Calculated properties

formula & system & method & remark & result \\
\hline
HfO2:La (Pca2₁, 6.25% cation-site substitution, 1.56% of O sites vacant for charge balance) & (001)-oriented film at +2% biaxial strain, single Hf30La2O63 special quasirandom structure & r²SCAN+rVV10 & not checked against measurements & unit-cell edge length a 5.369 Å; b-axis lattice constant 5.144 Å; cell length c 5.033 Å \\
RP-structured Sr4Ti3O10 & (001) film clamped to the lattice of SrMoO3, space group Aea2, the ideal Ruddlesden-Popper cell's axes a ≤ b & PBEsol & not checked against measurements & unit-cell edge length a 3.951 Å; b-axis length 3.951 Å; unit-cell dimension c 27.676 Å; V_cell/Z 216.02 Å^3; average bond angle at the anions bridging octahedra 172.7 deg \\